Calculated properties

crystal	case	theory	remark	r(Si_attacked–Br_molecule) [angstrom]
organosilicate glass (SiCOH) with one methyl group to three Si (modelled as Si30C10O55H30)	reaction Si-CH3 + HBr → Si-Br + CH4 of one molecule with one Si-CH3 bond, at one 1.84 Å bond picked for a low product, with the attacked Si bonded to 3 O and 1 C, and the leaving C to 3 H and 1 Si at angles of 111°, 111° and 111° to the bond, in the product	r2SCAN+rVV10	the glass is a bond-switching model	2.21